formula  system  method  remark  result
amorphous SiO₂ with 4.1 Si-CH₃ per nm²  one impact of a neutral 50 eV Ar atom, incident along the surface normal, path 0.98 Å from H at 1.2 Å above the top and 1.54 Å from H at 1.4 Å above the top, substrate at 0 K, depths relative to the highest host atom, positive downward  r²SCAN molecular dynamics  the total energy wasn't well conserved; one trajectory, not a mean; a learned potential made the glass  instantaneous slab kinetic energy (t = 310.5 fs) 13.62 eV
reaction O₂* → 2 O* on Ir(211) precovered with 1.6 MeCp per nm²  slab cell with a surface area of 1.82 nm²  harmonic transition-state theory on r²SCAN+rVV10//rev-vdW-DF2  the same calculation in rev-vdW-DF2 missed its lab check on clean surfaces' barriers; any barrier to entering the layer is left out; no saddle was found on the path  decadic logarithm of the reactive sticking coefficient at 300 °C in the absence of blocking by the layer 0.0